| Compound | Space group | Functional | Formation energy [eV/atom] |
|---|---|---|---|
| U$_2$Co$_2$In | P4/mbm | r2SCAN meta-GGA | -0.1 |
| LaRh2Te2 | P4/nmm | r2SCAN meta-GGA | -0.9 |
| LiCuThSe$_3$ | Cmcm | HSE06 hybrid DFT | -1.3 |
| NaPt | P6$_3$/mmc | r2SCAN+rVV10 | -0.2 |